Computed values

formula  symmetry  system  theory  remark  result
Ni<sub>6</sub>SbTe<sub>2</sub>  I4mm, No. 107  -  LDA  -  density of states within about 0.2 eV of the Fermi level 0.706 states/eV per atom
Ag<sub>3</sub>Pt  Pm-3m, No. 221  +2.25% biaxial strain in the (001) plane, other dimensions held  r2SCAN  -  density of states within about 0.2 eV of the Fermi level 0.258 states/eV per atom; mean Fermi velocity 9.405 10⁵ m/s; energy relative to the unstrained cell 13.56 meV/atom; mean in-plane stress, positive in tension 5.553 GPa
AuInTe2  R3m  -  PW91  -  density of states within about 0.2 eV of the Fermi level 0.240 states/eV per atom; mean Fermi velocity 3.980 10⁵ m/s
MnCoPd<sub>3</sub>Ni<sub>3</sub>  P-4m2, No. 115  -2% biaxial strain in the (001) plane  PBE  -  density of states within about 0.2 eV of the Fermi level 1.079 states/eV per atom; spin polarisation near the Fermi level -64.71 %; largest spin moment on one atom 3.781 μB; energy relative to the unstrained cell 7.850 meV/atom; mean in-plane stress, positive in tension -4.863 GPa
Sr<sub>2</sub>FeNbO<sub>6</sub>  P4/mmm, No. 123  -  LDA  not the ground state  density of states within about 0.2 eV of the Fermi level 0.278 states/eV per atom; spin polarisation near the Fermi level -42.72 %; largest spin moment on one atom 2.855 μB
ZrNb<sub>2</sub>N<sub>3</sub>  Immm, No. 71  -1.2% biaxial strain in the (100) plane  LDA (VWN)  -  density of states within about 0.2 eV of the Fermi level 0.390 states/eV per atom
TiNi<sub>2</sub>Ag  Fm-3m, No. 225  -  PBEsol  -  density of states within about 0.2 eV of the Fermi level 0.938 states/eV per atom; mean Fermi velocity 3.395 10⁵ m/s
zinc-blende GaBi  F-43m, No. 216  -1% biaxial strain in the (110) plane  r2SCAN  -  density of states within about 0.2 eV of the Fermi level 0.073 states/eV per atom
Cr<sub>3</sub>Fe<sub>3</sub>Sn<sub>2</sub>  Amm2, No. 38  -  PBEsol  -  density of states within about 0.2 eV of the Fermi level 0.847 states/eV per atom; spin polarisation near the Fermi level 11.09 %; largest spin moment on one atom 2.072 μB
TiIr<sub>3</sub>Si<sub>3</sub>Ge  Pm, No. 6  -  vdW-DF-cx  -  density of states within about 0.2 eV of the Fermi level 0.477 states/eV per atom
rhombohedral Sb  -  at 3 GPa  LDA+SOC  doubtful  density of states within about 0.2 eV of the Fermi level 0.108 states/eV per atom
LaRhIn  P-62m  -  PBE  -  density of states within about 0.2 eV of the Fermi level 0.793 states/eV per atom
ordered In<sub>0.5</sub>Ga<sub>0.5</sub>P  R-3m, No. 166  -  vdW-DF-cx  -  density of states within about 0.2 eV of the Fermi level 0.559 states/eV per atom
ordered Ta<sub>0.5</sub>Nb<sub>0.5</sub>Co<sub>3</sub>  P-6m2, No. 187  +2.4% biaxial strain in the (0001) plane, other dimensions held  PBEsol  -  density of states within about 0.2 eV of the Fermi level 1.027 states/eV per atom; energy relative to the unstrained cell 24.54 meV/atom; mean in-plane stress, positive in tension 13.52 GPa
ordered Ga<sub>0.6</sub>In<sub>0.4</sub>Sb  R3m, No. 160  -  PBE  doubtful  density of states within about 0.2 eV of the Fermi level 0.026 states/eV per atom
Au3Pd2Cu2Al2  P3m1  -  PBE  -  density of states within about 0.2 eV of the Fermi level 0.343 states/eV per atom
ZrMo<sub>3</sub>N<sub>4</sub>  C2/m, No. 12  -  r2SCAN  -  density of states within about 0.2 eV of the Fermi level 0.482 states/eV per atom
TaGa  P4/mmm, No. 123  -  WC  -  density of states within about 0.2 eV of the Fermi level 0.432 states/eV per atom; mean Fermi velocity 6.105 10⁵ m/s
O3-type NaTiS<sub>2</sub>  -  -  WC  -  density of states within about 0.2 eV of the Fermi level 0.593 states/eV per atom; mean Fermi velocity 2.752 10⁵ m/s; spin polarisation near the Fermi level 25.07 %; largest spin moment on one atom 0.354 μB
Ti<sub>4</sub>AlGeC<sub>2</sub>  P-6m2, No. 187  +1.2% biaxial strain in the (0001) plane  PBE  -  density of states within about 0.2 eV of the Fermi level 0.391 states/eV per atom; energy relative to the unstrained cell 3.880 meV/atom; mean in-plane stress, positive in tension 3.821 GPa
PdCo<sub>2</sub>NiO<sub>4</sub>  P2/m, No. 10  -1.5% biaxial strain in the (100) plane  PBE  doubtful  density of states within about 0.2 eV of the Fermi level 0.270 states/eV per atom
delta′-NbN  P63/mmc  +2.4% uniaxial strain along [0001]  PBE  -  density of states within about 0.2 eV of the Fermi level 0.192 states/eV per atom; mean Fermi velocity 4.254 10⁵ m/s; energy relative to the unstrained cell 10.29 meV/atom; uniaxial stress, positive in tension 12.71 GPa
rock-salt NbC  Fm-3m, No. 225  -1.5% biaxial strain in the (111) plane  PBEsol  -  density of states within about 0.2 eV of the Fermi level 0.355 states/eV per atom; mean Fermi velocity 8.219 10⁵ m/s; energy relative to the unstrained cell 9.436 meV/atom; mean in-plane stress, positive in tension -9.317 GPa
ordered TiTe<sub>0.25</sub>Se<sub>0.75</sub>  P-6m2, No. 187  -  PBE+U  -  density of states within about 0.2 eV of the Fermi level 0.607 states/eV per atom